When a film of Fe(110) on MgO(001) (rock salt type) is calculated with r2SCAN+rVV10 (remark: this method failed a lab check: a work of adhesion's change between two substrates), the work of separation is 0.90 J/m^2, the work of adhesion (limited to the metal's work of cohesion) is 0.90 J/m^2 and the equilibrium contact angle is 133 degrees. In experiments on Fe on MgO, the work of adhesion is 1.11 J/m² (liquid metal, in vacuum, sessile drop contact angle).

When PtCoO2(0001) deposited on GeAsSe(001) is calculated with r2SCAN+rVV10 with HSE06 band edges (remark: this method failed a lab check: a barrier's change between two metals on one substrate), the Schottky barrier height for electrons is 1.11 eV and the Schottky barrier height for holes is 1.17 eV.

When the Si(110)–PdBi2 interface is calculated with DFT-r2SCAN, the interfacial energy σ is 0.60 J/m^2.

We ran r2SCAN+rVV10 with HSE06 band edges on a BaCO3(001)/Ag2ZnSiS4(010) junction and found that its VBO (BaCO3 relative to Ag2ZnSiS4) is -0.40 eV and its CBO (BaCO3 relative to Ag2ZnSiS4) is 2.89 eV.

We ran r2SCAN+rVV10 on a film of Sb(0001) on Ta2O5(111) (B-type pentoxide type) and found that its interface distance d_int is 2.45 Å.

We ran r2SCAN+rVV10 on Fm-3m LaH2(110) on P63/mmc LaSeF(10-10) (remark: this method failed a lab check: work of separation) and found that its work of separation is 0.81 J/m^2.

We ran r2SCAN+rVV10 with dielectric-dependent hybrid r2SCAN band edges on F-43m BeSe(110) on I-42d CuAlS2(110) and found that its VBO (BeSe relative to CuAlS2) is -0.34 eV.

We ran r2SCAN+rVV10 on a MgGeP2(110)/Si3Ge(112) [diamond structure (110)] junction and found that its work of separation is 2.42 J/m^2, its closest approach of atoms across the junction is 2.24 Å and its dipole at the interface is -0.51 eV.

When a BaSe(100)/BaAu2P4(001) junction is calculated with r2SCAN+rVV10, the d_min (film–substrate) is 2.40 Å.

We ran DFT-r2SCAN on the β-Ga2O3(100)–ScPd3 interface and found that its interfacial energy σ is -0.97 J/m^2.

When an YZn(100)/Mg(0001) junction is calculated with r2SCAN+rVV10, the work of separation is 1.89 J/m^2, the d_min (film–substrate) is 2.55 Å and the work function difference (YZn minus Mg) is 0.50 eV.

When a BaSe(100)/BaMg2Sb2(10-11) junction is calculated with r2SCAN+rVV10 with HSE06 band edges, the VBO (BaSe relative to BaMg2Sb2) is -1.64 eV and the CBO (BaSe relative to BaMg2Sb2) is -0.14 eV.